rev-vdW-DF2 run on (101) surface of α-cristobalite SiO2 with 4.9 Q³ silanols/nm², band of the O-H stretch of weakly hydrogen-bonded OH bonded to Si (the higher in wavenumber of 2 such; one mode per cell) at the reacting site before the step O-H* + Ir(MeCp)(chd) → O-Ir(chd)* + MeCpH (chd = 1,3-cyclohexadiene), lateral cell size 1.6 nm² (remark: not checked against measurements) finished: out-of-plane IR intensity per cell = 2.8 km/mol